Computed values

An Ir-for-Zn substitution in MgZnSe$_{2}$ (P-4m2, No. 115) (an ordered alloy) was studied in DD-RSH-CAM, where its Ir–Se nearest-neighbour bond length for charge -1 equals 2.45 Å and its Ir displacement from the ideal lattice site, charge state -1 equals 0.48 Å.